Simulation summary

We ran r2SCAN+D3(BJ) on the (11-20) surface of N2 W1 (P6_422) (9.7 Å film) and found that its work function Φ is 5.33 eV.